Q: What does r2SCAN+rVV10 give for La4IrTeS2 [#10]?
A: The mean Bader effective charge Q_B of La is 1.57 e, the mean Bader effective charge Q_B of Ir is -2.00 e, the mean Bader effective charge Q_B of Te is -1.33 e and the mean Bader effective charge Q_B of S is -1.47 e.

Task: estimate the r2SCAN+rVV10 result for Ba2SrThTe7 [#44].
Answer: mean Bader effective charge Q_B of Ba 1.40 e, mean Bader effective charge Q_B of Sr 1.49 e, mean Bader effective charge Q_B of Th 2.03 e and mean Bader effective charge Q_B of Te -0.90 e

Q: What does r2SCAN+rVV10 give for Cs(NH3)OH [#14]?
A: The mean Bader effective charge Q_B of Cs is 0.86 e, the mean Bader effective charge Q_B of O is -1.35 e, the mean Bader effective charge Q_B of N is -1.30 e and the mean Bader effective charge Q_B of H is 0.45 e.

Task: estimate the r²SCAN result for LaAg2Sn2 [#129].
Answer: mean Bader effective charge Q_B of La 1.55 e, mean Bader effective charge Q_B of Ag -0.55 e and mean Bader effective charge Q_B of Sn -0.23 e

Q: What does r²SCAN give for Hf2TiAuC [#123]?
A: The mean Bader effective charge Q_B of Hf is 1.70 e, the mean Bader effective charge Q_B of Ti is 1.43 e, the mean Bader effective charge Q_B of Au is -2.44 e and the mean Bader effective charge Q_B of C is -2.38 e.

Task: estimate the r2SCAN+rVV10 result for BaAu2SbSe4 [#23].
Answer: mean Bader effective charge Q_B of Ba 1.52 e, mean Bader effective charge Q_B of Au -0.05 e, mean Bader effective charge Q_B of Sb 1.02 e and mean Bader effective charge Q_B of Se -0.61 e

Task: estimate the r²SCAN result for YSc2Ag2 [#127].
Answer: mean Bader effective charge Q_B of Y 0.99 e, mean Bader effective charge Q_B of Sc 1.39 e and mean Bader effective charge Q_B of Ag -1.88 e

Q: What does r2SCAN+rVV10 give for Hf2Sb2S7 [Imm2]?
A: The mean Bader effective charge Q_B of Hf is 2.19 e, the mean Bader effective charge Q_B of Sb is 1.21 e and the mean Bader effective charge Q_B of S is -0.97 e.

Q: What does r²SCAN give for WCrPt6 [#123]?
A: The mean Bader effective charge Q_B of W is 1.44 e, the mean Bader effective charge Q_B of Cr is 1.10 e and the mean Bader effective charge Q_B of Pt is -0.42 e.

Task: estimate the r2SCAN+U result for SrMnF5 [C2/c].
Answer: mean Bader effective charge Q_B of Sr 1.75 e, mean Bader effective charge Q_B of Mn 2.06 e and mean Bader effective charge Q_B of F -0.76 e

Task: estimate the r²SCAN result for GeRuTe [P21/c].
Answer: mean Bader effective charge Q_B of Ge 0.26 e, mean Bader effective charge Q_B of Ru -0.22 e and mean Bader effective charge Q_B of Te -0.04 e

Q: What does r2SCAN+rVV10 give for K3Bi3NpS8 [R-3m]?
A: The mean Bader effective charge Q_B of K is 0.82 e, the mean Bader effective charge Q_B of Bi is 1.39 e, the mean Bader effective charge Q_B of Np is 2.02 e and the mean Bader effective charge Q_B of S is -1.08 e.

Q: What does r2SCAN+rVV10 give for As4Te3 [R-3m]?
A: The mean Bader effective charge Q_B of As is 0.08 e and the mean Bader effective charge Q_B of Te is -0.11 e.

Task: estimate the r²SCAN result for Pd8Au2As [P4/mmm].
Answer: mean Bader effective charge Q_B of Pd 0.00 e, mean Bader effective charge Q_B of Au -0.16 e and mean Bader effective charge Q_B of As 0.28 e

Q: What does r²SCAN give for MnRu3Ir12 [P4/mmm]?
A: The mean Bader effective charge Q_B of Mn is 1.02 e, the mean Bader effective charge Q_B of Ru is 0.38 e and the mean Bader effective charge Q_B of Ir is -0.18 e.

Q: What does r²SCAN give for SrPd2Sb2 [P21/m]?
A: The mean Bader effective charge Q_B of Sr is 1.44 e, the mean Bader effective charge Q_B of Pd is -0.66 e and the mean Bader effective charge Q_B of Sb is -0.06 e.